DFT results

Calculations on a (11-20) film of AlN (about 8 Å thick) with revTPSS yield an electron affinity of 2.85 eV.